{"formula": "Ni3InH", "sg": "P6_3/mmc", "case": "ion: H, by: vacancy", "xc": "the learned potential PET-MAD (on structures that it relaxed and DFT didn't)", "migration barrier for H by vacancies, by a learned potential [eV]": 0.30, "migration barrier for H by vacancies in all three directions, by a learned potential [eV]": 0.90}